| Compound | Symmetry | System | Method | Result |
|---|---|---|---|---|
| orthorhombic LaInO3 | Pnma | Na substituting for In, 1 in 8 | r2SCAN meta-GGA | unit-cell parameter a 5.969 Å; b-axis length 8.257 Å; c-axis lattice parameter 5.728 Å; avg. dopant–NN distance (6 neighbors) 2.274 Å; relative change in volume per atom 0.288 % |
| gallium tin telluride (Ga$_{2}$SnTe) | I$\bar{4}$2d, no. 122 | (110) surface plane, d$_{slab}$ = 10.9 Å | HLE16 | valence band maximum below the vacuum level 5.46 eV |
| hafnium cobalt germanide (Hf$_{4}$Co$_{7}$Ge$_{6}$) | Im$\bar{3}$m, no. 229 | W replacing Co (WCo) (6-fold site), 1 out of 14 | PET-OMat-S (machine-learned potential) | substitution energy E$_{sub}$ 1.03 eV |
| iridium silicide (IrSi) | P2$_{1}$/c, no. 14 | (100) surface plane, d$_{slab}$ = 16.8 Å | optPBE-vdW | average DOS within approximately ±0.2 eV of the Fermi level 0.346 states/eV per atom |
| Sc$_{2}$PBi | R3m, no. 160 | (11$\bar{2}$0) surface plane, d$_{slab}$ = 5.6 Å | r2SCAN meta-GGA | calculated energy gap 0.00 eV |
| tin titanium oxide (SnTi$_{3}$O$_{7}$) | P2$_{1}$/m, no. 11 | Tl replacing Sn (TlSn), 1 out of 4 | HSE06 hybrid DFT | unit-cell parameter a 6.551 Å; b-axis length 3.761 Å; c-axis lattice parameter 10.78 Å; avg. dopant–NN distance (5 neighbors) 2.761 Å; relative change in volume per atom 0.343 % |
| intermetallic GdPdAl | P$\bar{6}$2m, no. 189 | (10$\bar{1}$0) surface plane, d$_{slab}$ = 6.2 Å | r2SCAN meta-GGA | WF 2.83 eV |
| intermetallic Co$_{2}$Pt$_{2}$NiAl | P4mm, no. 99 | (110) surface plane, d$_{slab}$ = 7.6 Å | r2SCAN meta-GGA | max. atomic spin moment m$_{s}$ 2.287 μ_B |
| CdHg$_{3}$S$_{3}$Se | Amm2, no. 38 | - | GGA-PBEsol | formation energy -0.28 eV atom⁻¹ |
| intermetallic TiRhZn | P$\bar{3}$m1, no. 164 | (11$\bar{2}$0) surface plane, d$_{slab}$ = 6.5 Å | r2SCAN meta-GGA | average DOS within approximately ±0.2 eV of the Fermi level 0.683 states/eV per atom |
| Cs$_{2}$CO$_{3}$ | P2$_{1}$/c, no. 14 | neutral missing Cs atom (VCs) (12-fold site), 24-site supercell | DFT-LDA | max. atomic spin moment m$_{s}$ 0.095 μ_B |
| intermetallic Ir$_{4}$Co$_{5}$ | I4/mmm, no. 139 | (100) surface plane, d$_{slab}$ = 7.7 Å | HISS | net magnetic moment μ 1.63 μB per atom |